Computed values

| Formula | Space group | Theory | Result |
|---|---|---|---|
| GaV12Si3 | Pmmm, no. 47 | r2SCAN meta-GGA | mean Bader basin volume V_Bader of V 11.5 Å3; mean Bader basin volume V_Bader of Ga 17.0 Å3; mean Bader basin volume V_Bader of Si 17.6 Å3 |
| TlLi3Na2I6 | C2/m, no. 12 | r2SCAN+rVV10 | mean Bader basin volume V_Bader of Na 10.4 Å3; mean Bader basin volume V_Bader of Li 4.4 Å3; mean Bader basin volume V_Bader of Tl 30.8 Å3; mean Bader basin volume V_Bader of I 51.9 Å3 |